GGA-PBEsol predicts that trigonal InMnVF6(11-20) surface (#149) (5.5 Å thick film) has a conduction band minimum below the vacuum level of 3.24 eV.
Experiment gives HfTiO4 (orthorhombic, Pbcn) an optical gap of 3.42 eV (nanostructure, nanocrystalline sputtered film, allowed indirect transition, optical transmission). HSE12 predicts that Pd substituting for Ti in HfTiO4 (Pnc2) (1 in 4) has a calculated maximum gap around the Fermi energy of 3.443 eV and a calculated HOMO-LUMO gap of 3.443 eV.
mBEEF predicts that cadmium on the magnesium site in tetragonal MgPt2Ga (#139) (substituted fraction x = 1/8) has a density of electronic states g(E) within roughly 0.4 eV on either side of the Fermi level of 0.246 states/eV per atom.
PBEsol+D3 predicts that antimony on the selenium site in trigonal ordered Cd0.125Zn0.875S0.875Se0.125 (#156) (substituted fraction x = 1/4) (remark: doubtful: it includes the strain energy of another functional's geometry) has a substitution energy of 2.11 eV.
GGA-PBEsol gives ruthenium on the iron site (next to 8 Fe) in D03 Fe3Al (substituted fraction x = 1/24) a density of electronic states g(E) within roughly 0.4 eV on either side of the Fermi level of 1.072 states/eV per atom, a spin polarization near E_F of -15.87 %, a total spin magnetic moment of the cell of 44.58 μB and a maximum site-projected spin moment of 2.373 μB.
GGA-PBEsol predicts that hexagonal Zr3Ru2NiGa3 (#189) has a bulk modulus K of 165 GPa.
r²SCAN gives a neutral vacancy on the hafnium sublattice (12-fold site) in hexagonal Hf6GaBi2 (#189) (27 atoms per supercell) a density of electronic states g(E) within roughly 0.4 eV on either side of the Fermi level of 0.552 states/eV per atom.
HSE12s predicts that a neutral vacancy on the selenium sublattice (3-fold site) in rhombohedral LaRh6Se8 (#148) (30 atoms per supercell) has a density of electronic states g(E) within roughly 0.4 eV on either side of the Fermi level of 0.297 states/eV per atom.
r²SCAN gives monoclinic K2BF6(010) surface (#8) (5.2 Å thick film) a density of electronic states g(E) within roughly 0.2 eV on either side of the Fermi level of 0.620 states/eV per atom.
v2-sregTM predicts that Pd3In (Pm-3m) has a density of electronic states g(E) within roughly 0.4 eV on either side of the Fermi level of 0.724 states/eV per atom.
SG4 gives the neutral gallium self-interstitial in tetragonal Ba2In3Ga4Sn (#115) (vs. pure elements, 30 atoms/cell) (remark: doubtful: it includes the strain energy of another functional's geometry) an E_f of 1.41 eV.
r²SCAN predicts that germanium on the arsenic site in half-Heusler TiIrAs (substituted fraction x = 1/16) has an a of 5.903 Å, an average of the 4 shortest interatomic distances from the doping site of 2.567 Å and a volume change per atom of 0.088 %.